Q: What does LC-ωPBE-D3(BJ)/SMD//B3LYP-D4 give for the aqueous cleavage of the Si-O bond of SiF2-O in the ring SiF2O(SiH2O)4 (a cluster model of SiO2) by H3PO4 (1 M etchant, 3 more waters treated explicitly, associative channel) (remark: this method missed its lab check)?
A: The Δ‡G at 25 °C (greatest increase from the reactants or any preceding local minimum) is 47.5 kJ mol⁻¹ and the log10 of the Eyring rate constant per bond (s⁻¹) at 25 °C and 1 M etchant is 4.5.

Task: estimate the ωB97M-V/SMD//B3LYP-D4 result for the HF-assisted Si(OH)3-NH2 + H2O reaction (aqueous Si–N cleavage, silicon nitride cluster model) (with 3 extra explicit water molecules and 1 M etchant, via an associative route other than the lowest route identified) (remark: this method missed its lab check; ωB97M-V's Si-N barriers are far below those from measured etch rates).
Answer: Δ‡G at 25 °C (greatest increase from the reactants or any preceding local minimum) 54.2 kJ mol⁻¹

Task: estimate the PBE0-D3(BJ)/SMD//B3LYP-D4 result for the aqueous cleavage of the Si-O bond of Si(C3H7)(OH)2-OSiH3 (a cluster model of a low-k film or a silane's monolayer) by OH⁻ (1 M etchant, 3 more waters treated explicitly, associative channel) (remark: this method missed its lab check).
Answer: Δ‡G at 25 °C (greatest increase from the reactants or any preceding local minimum) 66.9 kJ mol⁻¹ and log10 of the Eyring rate constant per bond (s⁻¹) at 25 °C and 1 M etchant 1.1

Task: estimate the PBE0-D3(BJ)/SMD//B3LYP-D4 result for the Sn-N bond-breaking reaction in wet etching of an oxidized tin nitride surface (modeled as the cluster Sn(OH)3-NHSn(OH)3) by aqueous HF (3 additional explicit water molecules, 1 M etchant, pathway in which the metal first binds the incoming group) (remark: this method missed its lab check; the metal has fewer neighbors than in many solids, so may react far more easily than its film; the metal may hold too few waters; ωB97M-V's barriers on metals are below measured ones; forms with a further bridge, which can be much lower, were left out).
Answer: Δ‡G at 25 °C (greatest increase from the reactants or any preceding local minimum) 53.9 kJ mol⁻¹ and log10 of the Eyring rate constant per bond (s⁻¹) at 25 °C and 1 M etchant 3.3

Task: estimate the ωB97M-V/SMD//B3LYP-D4 result for the aqueous cleavage of the Si-Ge bond of SiH2(GeH3)-GeH3 (a cluster model of SiGe) by F⁻ with NH4⁺ (3 further explicit waters, etchant at 1 mol/L, its parts already together, direct path with no adduct) (remark: this method missed its lab check; rough, as its top isn't a saddle; a lower path may exist; ωB97M-V's barriers for Ge and SiGe are far above those from measured etch rates).
Answer: Δ‡G at 25 °C (greatest increase from the reactants or any preceding local minimum) 90.3 kJ mol⁻¹ and common logarithm of the transition-state theory (TST) rate per bond per second with 1 molar pre-associated etchant at 25 °C -3.0

Task: estimate the DLPNO-CCSD(T)/CBS//B3LYP-D4 plus ωB97M-V/SMD solvation result for aqueous Ge-Si scission with F⁻ as the etching species (Ge(SiH3)(OH)2-SiH3 cluster for SiGe) (1 M etchant, 3 more waters treated explicitly, associative channel) (remark: this method missed its lab check; ωB97M-V's barriers for Ge and SiGe are far above those from measured etch rates).
Answer: Δ‡G at 25 °C (greatest increase from the reactants or any preceding local minimum) 134.3 kJ mol⁻¹ and log10 of the Eyring rate constant per bond (s⁻¹) at 25 °C and 1 M etchant -10.7

Q: What does PBE0-D3(BJ)/SMD//B3LYP-D4 give for the aqueous cleavage of the Si-O bond of Si(CH3)3-OSi(OH)3 (a cluster model of a silylated oxide or low-k film) by H3PO4 with H3O⁺ (explicit solvation by 3 extra waters, 1 molar etchant in preassociated form, direct channel, not via an adduct) (remark: this method missed its lab check)?
A: The Δ‡G at 25 °C (greatest increase from the reactants or any preceding local minimum) is 100.0 kJ mol⁻¹ and the common logarithm of the transition-state theory (TST) rate per bond per second with 1 molar pre-associated etchant at 25 °C is -4.7.

Q: What does PBE0-D3(BJ)/SMD//B3LYP-D4 give for the wet-etch step in which aqueous H2F3⁻ breaks the Si-H bond in silicon native oxide (modeled as the cluster Si(OSiH3)3-H) (1 M etchant, 3 more waters treated explicitly, associative channel) (remark: this method missed its lab check; B3LYP-D4 and ωB97M-V disagree, so the saddle may be misplaced)?
A: The Δ‡G at 25 °C (greatest increase from the reactants or any preceding local minimum) is 88.4 kJ mol⁻¹ and the log10 of the Eyring rate constant per bond (s⁻¹) at 25 °C and 1 M etchant is -2.7.